Computed values

According to HSE12, GaAl2Cd3As3Se3 (space group #8) has a ΔE_mix vs. R3m CdAlAsSe and R3m CdGaAsSe of 0.935 meV atom⁻¹.